Simulation summary

Task: estimate the r2SCAN with HSE06 band edges result for Sb on Se's site in BiIrSe (P213) (in the growth that favours it most).
Answer: formation energy with Fermi level in mid gap 0.71 eV